Simulation summary

- Si(100)-(2×1), with one H on each dimer atom, O atom (bonded to Mo, and to Si of the surface) of intact adsorbed MoOCl4, coverage 0.85 per nm²: HSE06 ΔSCF on r²SCAN+rVV10 geometries (remark: its lab check passed, but had no case like this; partly dissociated, with a bond stretched by over 18%; at best metastable, as a reacted form is lower; a bond of the surface opens) core-level O 1s binding energy (from the vacuum level of the adsorbate-free surface, calibrated to one measured line) 535.62 eV
- clean m-HfO2(-111), surface O atom (bonded to 2 Hf, and to S of the adsorbate; 0.2 Å above the adsorbate-free surface's top heavy atom) beside reacted SOCl2 (split into ClOS (on Hf and O) and Cl (on Hf)), adsorbed at a surface density of 0.76 × 10¹⁴ per cm²: PBEsol ΔSCF on r²SCAN+rVV10 geometries (remark: its lab check passed, but had no case like this; other products may be lower) core-level O 1s binding energy (from the vacuum level of the adsorbate-free surface, calibrated to one measured line) 537.98 eV, core-level O 1s binding-energy shift (relative to the substrate's own line) 2.33 eV
- clean Cu(111), O atom (bonded to C; O-C 1.17 Å; one of 6 alike) of intact adsorbed Co2(CO)8, adsorbed at a surface density of 1.14 × 10¹⁴ per cm²: r²SCAN ΔSCF on r²SCAN+rVV10 geometries (remark: its lab check passed, but had no case like this; at best metastable, as a reacted form is lower) core-level O 1s binding energy (from the Fermi level, calibrated to one measured line) 531.58 eV
- OH-terminated α-Al2O3(0001) with terminal and bridging OH densities of 5.1 and 5.1 nm⁻², respectively, surface O atom (bonded to Al, and to Hf of the adsorbate; level with the adsorbate-free surface's top heavy atom) beside the adsorbed product of the step O-H* + Hf(NEtMe)4 → O-Hf(NEtMe)3* + HNEtMe, adsorbed at a surface density of 0.73 × 10¹⁴ per cm²: r²SCAN ΔSCF on r²SCAN+rVV10 geometries (remark: its lab check passed, but had no case like this; the product may have lower forms) core-level O 1s binding energy (from the vacuum level of the adsorbate-free surface, calibrated to one measured line) 534.97 eV, core-level O 1s binding-energy shift (relative to the substrate's own line) -1.55 eV, initial-state part of the O 1s shift (relative to the substrate's own line) -1.19 eV, final-state (screening) part of the O 1s shift (relative to the substrate's own line) -0.36 eV
- OH-terminated anatase TiO2(001) (4.7 terminal OH nm⁻²), surface O atom (bonded to 2 Ti, and to Hf of the adsorbate; 1.3 Å below the adsorbate-free surface's top heavy atom; one of 2 alike) beside intact adsorbed HfBr4, adsorbed at a surface density of 0.78 × 10¹⁴ per cm²: PBEsol ΔSCF on r²SCAN+rVV10 geometries (remark: its lab check passed, but had no case like this; the real surface's full reconstruction is left out) core-level O 1s binding energy (from the vacuum level of the adsorbate-free surface, calibrated to one measured line) 535.52 eV, core-level O 1s binding-energy shift (relative to the substrate's own line) -0.16 eV
- clean m-ZrO2(-111), surface O atom (bonded to 2 Zr, and to Si of the adsorbate; level with the adsorbate-free surface's top heavy atom) beside intact adsorbed SiCl4, adsorbed at a surface density of 0.75 × 10¹⁴ per cm²: r²SCAN ΔSCF on r²SCAN+rVV10 geometries (remark: its lab check passed, but had no case like this; at best metastable, as a reacted form is lower) core-level O 1s binding energy (from the vacuum level of the adsorbate-free surface, calibrated to one measured line) 535.58 eV, core-level O 1s binding-energy shift (relative to the substrate's own line) 0.43 eV, initial-state part of the O 1s shift (relative to the substrate's own line) -0.18 eV, final-state (screening) part of the O 1s shift (relative to the substrate's own line) 0.61 eV
- (101) surface of α-cristobalite SiO2 with a single-silanol density of 4.9 nm⁻², O atom (in C3H8O2V; bonded to C and V; accepting an H bond from O) of the adsorbed product of the step O-VO(OiPr)2* → O-VHO(OiPr)* + Me2C=O (earlier: VO(OiPr)3 binds at O-H and loses OiPr as iPrOH), adsorbed at a surface density of 0.61 × 10¹⁴ per cm²: r²SCAN ΔSCF on r²SCAN+rVV10 geometries (remark: its lab check passed, but had no case like this; the product may have lower forms) core-level O 1s binding energy (from the vacuum level of the adsorbate-free surface, calibrated to one measured line) 537.73 eV, core-level O 1s binding-energy shift (relative to the substrate's own line) -0.24 eV, initial-state part of the O 1s shift (relative to the substrate's own line) 0.80 eV, final-state (screening) part of the O 1s shift (relative to the substrate's own line) -1.04 eV
- a-Ta2O5 (4.7 OH/nm²), surface O atom (bonded to 2 Ta, and to Zr of the adsorbate; 1.6 Å below the adsorbate-free surface's top heavy atom) beside the adsorbed product of the step O-H* + Zr(NEtMe)4 → O-Zr(NEtMe)3* + HNEtMe, adsorbed at a surface density of 0.79 × 10¹⁴ per cm²: PBEsol ΔSCF on r²SCAN+rVV10 geometries (remark: its lab check passed, but had no case like this; one small patch, and a learned potential made the glass; the surface is metastable, as it has a lower form; the product may have lower forms) core-level O 1s binding energy (from the vacuum level of the adsorbate-free surface, calibrated to one measured line) 535.04 eV, core-level O 1s binding-energy shift (relative to the substrate's own line) -0.30 eV
- fluorinated wurtzite ZnO(10-10) with 11.9 F per nm², O atom (bonded to C, and to Zn of the surface; accepting an H bond from O) of intact adsorbed hexafluoroacetylacetone (enol), adsorbed at a surface density of 0.75 × 10¹⁴ per cm²: PBEsol ΔSCF on r²SCAN+rVV10 geometries (remark: its lab check passed, but had no case like this; the surface is metastable, as it has a lower form; at best metastable, as a reacted form is lower; a bond of the surface opens; less sure, as electrons probably drifted into a level that the hole pulls down) core-level O 1s binding energy (from the vacuum level of the adsorbate-free surface, calibrated to one measured line) 539.30 eV, core-level O 1s binding-energy shift (relative to the substrate's own line) 2.11 eV
- pristine (010) facet of β-phase Ga2O3, surface O atom (bonded to 2 Ga, and to Si of the adsorbate; 0.2 Å above the adsorbate-free surface's top heavy atom) beside reacted SiMe2(NMe2)2 (split into C4H12NSi (on Ga and O) and C2H6N (on Ga)), adsorbed at a surface density of 0.73 × 10¹⁴ per cm²: HSE06 ΔSCF on r²SCAN+rVV10 geometries (remark: its lab check passed, but had no case like this; the surface is metastable, as it has a lower form; other products may be lower) core-level O 1s binding energy (from the vacuum level of the adsorbate-free surface, calibrated to one measured line) 537.52 eV, core-level O 1s binding-energy shift (relative to the substrate's own line) 1.23 eV
- (0001) face of hexagonal-phase La2O3 after hydroxylation, with OH at an areal density of 10.0 nm⁻², surface O atom (bonded to H and 2 La, and to Zr of the adsorbate; 0.2 Å above the adsorbate-free surface's top heavy atom) beside the adsorbed product of the step O-Zr(NEtMe)3* + H2O → O-Zr(NEtMe)2(OH)* + HNEtMe (earlier: Zr(NEtMe)4 binds at O-H and loses NEtMe as HNEtMe), adsorbed at a surface density of 0.83 × 10¹⁴ per cm²: r²SCAN ΔSCF on r²SCAN+rVV10 geometries (remark: its lab check passed, but had no case like this; one of several forms of this termination; the surface is metastable, as it has a lower form; the product may have lower forms; a little less sure, as it converged slowly) core-level O 1s binding energy (from the vacuum level of the adsorbate-free surface, calibrated to one measured line) 534.93 eV
- β-Si3N4(0001) with 6.0 OH and 6.0 NH per nm², surface O atom (bonded to H and Si, and to In of the adsorbate; donating an H bond to N; level with the adsorbate-free surface's top heavy atom) beside intact adsorbed InMe3, coverage 0.67 per nm²: HSE06 ΔSCF on r²SCAN+rVV10 geometries (remark: its lab check passed, but had no case like this; the surface is metastable, as it has a lower form) core-level O 1s binding energy (from the vacuum level of the adsorbate-free surface, calibrated to one measured line) 538.04 eV
- clean Co(0001), O atom (bonded to H, and to 3 Co of the surface) of intact adsorbed OH, adsorbed at a surface density of 1.19 × 10¹⁴ per cm²: r²SCAN ΔSCF on r²SCAN+rVV10 geometries core-level O 1s binding energy (from the Fermi level, calibrated to one measured line) 531.60 eV
- bare (010) surface of NiSi (space group Pnma, b < a and b < c), O atom (bonded to H and Si, and to Si of the surface) of intact adsorbed SiMe3(OH), adsorbed at a surface density of 0.89 × 10¹⁴ per cm²: PBEsol ΔSCF on r²SCAN+rVV10 geometries (remark: its lab check passed, but had no case like this; the thin slab distorts; the surface is metastable, as it has a lower form) core-level O 1s binding energy (from the Fermi level, calibrated to one measured line) 533.43 eV
- clean (111) facet of bixbyite-structured In2O3, O atom (in HO2; bonded to H and O, and to In of the surface) of reacted H2O2 (split into HO2 (on In) and H (on O)), adsorbed at a surface density of 0.56 × 10¹⁴ per cm²: HSE06 ΔSCF on r²SCAN+rVV10 geometries (remark: other products may be lower; less sure, as electrons probably drifted into a level that the hole pulls down) core-level O 1s binding energy (from the vacuum level of the adsorbate-free surface, calibrated to one measured line) 539.28 eV, core-level O 1s binding-energy shift (relative to the substrate's own line) 4.38 eV
- H-terminated Si0.5Ge0.5(100)-(2×1) (one H per dimer atom), O atom (in CH3O; bonded to C, and to Si of the surface) of reacted HCHO (turned into CH3O (with H from the slab, on Si)), adsorbed at a surface density of 0.82 × 10¹⁴ per cm²: HSE06 ΔSCF on r²SCAN+rVV10 geometries (remark: one random arrangement of the alloy; other products may be lower) core-level O 1s binding energy (from the vacuum level of the adsorbate-free surface, calibrated to one measured line) 536.34 eV